First-principles data

SevenNet-l3i5 (machine-learned potential) run on YSc2Ti3Pt3 (Amm2) finished: formation energy = -0.9 eV/atom
rVV10 run on CoPtSe4 (P2/m), freestanding sheet, 1 layer thick finished: formation energy = -0.1 eV/atom
MS-PBEl run on ZrAl2Si (I4/mmm) finished: formation energy = -0.5 eV/atom
PET-OMat-S (machine-learned potential) run on Mn2Pd3Ag5Au (Cm) finished: formation energy = -0.1 eV/atom
PET-OMAD-S (machine-learned potential) run on Sn8Se5S3 (P1) (remark: doubtful: it includes the strain energy of another functional's geometry) finished: formation energy = -0.4 eV/atom
HSE06 hybrid DFT run on NaZnHgGaO4 (I-4) finished: formation energy = -1.4 eV/atom
vdW-DF2 run on Fe14CoNi (I4/mmm) finished: formation energy = 0.0 eV/atom
rev-vdW-DF2 run on ordered Sn1.5Ge1.5N4 (Imm2) (remark: doubtful: it includes the strain energy of another functional's geometry) finished: formation energy = 0.1 eV/atom
r2SCAN meta-GGA run on Ta5W4Mo (P4/mmm) finished: formation energy = -0.1 eV/atom
DFT-LDA run on ordered MoS0.6Se1.4 (Cm), freestanding sheet, 1 layer thick (remark: doubtful: it includes the strain energy of another functional's geometry) finished: formation energy = -0.8 eV/atom
HSE06+D3(BJ) run on TaSn3S6Se2 (Pm) (remark: doubtful: it includes the strain energy of another functional's geometry) finished: formation energy = -0.7 eV/atom
PET-OMat-S (machine-learned potential) run on PdZrWSe6 (Cm), freestanding sheet, 1 layer thick (remark: doubtful: it includes the strain energy of another functional's geometry) finished: formation energy = -0.6 eV/atom
vdW-DF run on NbW2S3Se3 (Cm) (remark: doubtful: it includes the strain energy of another functional's geometry) finished: formation energy = -0.8 eV/atom
RPA@r²SCAN run on MgZn2V2O8 (C2/m) finished: formation energy = -2.3 eV/atom
r2SCAN meta-GGA run on CsGaH4 (Pnma) (remark: doubtful: two programs disagree under PBEsol) finished: formation energy = -0.3 eV/atom
PET-OMat-S (machine-learned potential) run on Mn4RhCo3 (I4/mmm) finished: formation energy = -0.1 eV/atom
WC run on Cd3Zn2SeTe4 (Imm2) (remark: doubtful: it includes the strain energy of another functional's geometry) finished: formation energy = -0.3 eV/atom
PET-OMat-S (machine-learned potential) run on Sr2Cu (I4/mcm) finished: formation energy = 0.0 eV/atom
DFT-LDA run on Hf6AlAs2 (P-62m) (remark: doubtful: it includes the strain energy of another functional's geometry) finished: formation energy = -0.6 eV/atom
GAM run on In4TeSe2S, sheet (remark: doubtful: it includes the strain energy of another functional's geometry) finished: formation energy = -0.3 eV/atom
RPA@r²SCAN run on MgAlGaHfO6 (R3) finished: formation energy = -3.1 eV/atom
SOGGA11 run on Co5Al3 (Cmmm) (remark: doubtful: it includes the strain energy of another functional's geometry) finished: formation energy = -0.4 eV/atom
GGA-PBEsol run on AgCu3In (P-1) finished: formation energy = 0.0 eV/atom
optB88-vdW run on Co2PtNi2Al5 (P4/mmm) (remark: doubtful: it includes the strain energy of another functional's geometry) finished: formation energy = -0.7 eV/atom
PET-OMat-S (machine-learned potential) run on SrAg2Te2 (P-3m1) finished: formation energy = -0.7 eV/atom
r²SCAN+D4 run on RbK2Br3 (P1) finished: formation energy = -2.1 eV/atom
WC run on RbInBr2 (C2/c) (remark: doubtful: it includes the strain energy of another functional's geometry) finished: formation energy = -1.3 eV/atom
GGA-PBEsol run on ordered Ge0.5Si0.5O2 (Cc) finished: formation energy = -2.3 eV/atom
DFT-LDA run on Y2PTe (R3m) (remark: doubtful: it includes the strain energy of another functional's geometry) finished: formation energy = -1.6 eV/atom
r2SCAN meta-GGA run on Al7P4Sb2As (P1) finished: formation energy = -0.6 eV/atom
GGA-PBEsol run on ordered GaP0.2As0.8 (I-4m2) finished: formation energy = -0.3 eV/atom
DFT-LDA run on Zr2Ti3Ni2 (C2/m) (remark: doubtful: it includes the strain energy of another functional's geometry) finished: formation energy = -0.2 eV/atom